Computed values

Crystal & Symmetry & Functional & Formation energy from the elements [eV atom⁻¹] \\
\hline
Ga$_2$MoSi & P4/nmm, #129 & r2SCAN meta-GGA & -0.1 \\
Ca$_2$CuMo & Immm, #71 & r2SCAN meta-GGA & 0.0 \\
B$_4$La$_2$MnRh$_4$ & Fmmm, #69 & r2SCAN meta-GGA & -0.6 \\
BaHfO$_6$W & Pc, #7 & r2SCAN meta-GGA & -3.1 \\